DFT results

crystal	space group	system	theory	work function Φ [eV]
rhombohedral Ba2MgAu(11-20) surface	R3m	19.0 Å thick layer	vdW-DF-C09	1.6
AgIn	-	(100)-oriented film, around 13 Å in thickness, indices relative to the ordered structure's axes, outermost In exchanged for Sn	HSE06	4.0
orthorhombic La3Co(001) surface	Pnma	16.2 Å thick layer	HSE06	2.5
orthorhombic ScPtGaAl(110) surface	Cmc21	11.5 Å thick layer	HISS	3.4
monoclinic FePt2Ni8(100) surface	C2/m	6.2 Å thick layer	r2SCAN	4.9
tetragonal HfTiCu(001) surface	P4/nmm	10.6 Å thick layer	r2SCAN+D3(BJ)-ATM	4.1
CuIn5	I4/mcm	(100) surface, 3.5 Å film	PBEsol	4.1
Ru2Rh3Pt4	C2/m	(100) surface, 16.4 Å film	r2SCAN+SOC	5.0
tetragonal Ba8Ca(100) surface	I4/mmm	19.1 Å thick layer	r2SCAN	2.3
ScHfSn	-	(100)-oriented film, t_film ≈ 8 Å, surface ∥ parent {110}_tet, Ti replacing the outermost Sc	HSE12	3.7
orthorhombic NiSn2(010) surface	Pnma	8.0 Å thick layer	LDA	4.6
tetragonal Hf3Se(100) surface	I-4	10.8 Å thick layer	MVS	3.2
NbRuCo	-	(11-20)-oriented film, ≈8-Å-thick layer	r2SCAN	4.7
trigonal WMoCr(11-20) surface	P3m1	6.5 Å thick layer	HSEsol+SOC	5.0
monoclinic Ti2TaAl9(100) surface	C2/m	6.8 Å thick layer	HSE06	4.4
monoclinic Nb3Rh7(100) surface	C2/m	20.6 Å thick layer	HSE12s	4.0